First-principles data

DFT-PBEsol predicts that ordered Sn0.5Si0.5O2 (P222_1) has an average electron effective mass of 0.66 mₑ.
DFT (LDA) predicts that ordered Sn0.5Si0.5P (I-42d) (remark: doubtful: it includes the strain energy of another functional's geometry) has an enthalpy of formation of 0.0 eV per atom.
DFT-PBEsol predicts that TiSi4C5 (I-4) (+2.4% biaxial strain in the (001) plane) (remark: without LO-TO splitting) has a maximum zone-center phonon frequency (no LO-TO splitting) of 781 cm-1.
optB86b-vdW predicts that ZnSbAs (P3m1) has a cell volume per atom of 22 Å^3/atom.